Computed values

[r2SCAN+rVV10] film of Au (111) on BaO2 (001) (remark: this method failed a lab check: work of separation): work of separation = 0.657 J/m2
[r2SCAN+rVV10 with HSE06 band edges] MgI2 on GeSe: conduction band step from the bottom layer to the top layer = 0.621 eV
[r2SCAN+rVV10] film of Al (111) on BeSiN2 (010) (remark: this method failed a lab check: work of separation): work of separation = 1.71 J/m2
[r2SCAN+rVV10 with HSE06 band edges] MgO2H2 (0001)/SrF2 (111): valence band step from the substrate to the film = 3.26 eV, conduction band step from the substrate to the film = 0.738 eV
[r2SCAN+rVV10] Pnnm RuSb2(101) on Pmn21 Ag3PS4(100): work of separation = 1.15 J/m2, minimum atom–atom distance between film and substrate = 2.39 Å, interfacial dipole shift = -0.0878 eV
[r2SCAN+rVV10 with HSE06 band edges] NaCl (110)/BAs (110): valence band step from the substrate to the film = -3.63 eV, conduction band step from the substrate to the film = 1.30 eV
[r2SCAN+rVV10 with HSE06 band edges] BiGaO3 (001)/Bi2TeO6 (010): valence band step from the substrate to the film = 1.50 eV, conduction band step from the substrate to the film = 1.47 eV
[DFT (r2SCAN)] Co3Sc–a-SiO2 interface (remark: a learned potential made the glass): metal gate effective work function = 3.58 eV, separated-electrode WF = 3.09 eV, unrelaxed work of adhesion = 2.15 J/m2
[HSE06+SOC] Hg0.0625Zn0.9375S0.875Se0.125/ZnS (substrate: ZnS0.9375Se0.0625(001)): conduction band step from the first layer to the second layer = 0.274 eV, valence band step from the second layer to the first layer = 0.237 eV, theoretical bandgap of the first layer = 2.85 eV, theoretical bandgap of the second layer = 3.36 eV
[r2SCAN+rVV10 with HSE06 band edges] LuN (100)/SrTiO3 (100): valence band step from the substrate to the film = 1.34 eV, conduction band step from the substrate to the film = -0.931 eV
[DFT (r2SCAN)] OsSi2 in Cmce: net spin moment = 0.00 μB/atom
[r2SCAN+rVV10] Fm-3m Pt(100) on P4/nmm LaSF(001): minimum atom–atom distance between film and substrate = 2.39 Å, interfacial dipole shift = 1.09 eV
[r2SCAN+rVV10] film of PdCoO2 (0001) on FeF2 (110): minimum atom–atom distance between film and substrate = 1.88 Å, interfacial dipole shift = 3.20 eV
[r2SCAN+rVV10 with HSE06 band edges] CdZnTe2 (112) [zincblende (110)]/MgCl2 (0001): valence band step from the substrate to the film = 3.63 eV, conduction band step from the substrate to the film = -1.84 eV
[r2SCAN+rVV10] film of LaMg (111) on La4Ti3O12 (0001) (remark: this method failed a lab check: work of separation): work of separation = 2.38 J/m2
[r2SCAN+rVV10] film of SmRh (110) on CaCrO4 (101) (remark: this method failed a lab check: work of separation): work of separation = 3.04 J/m2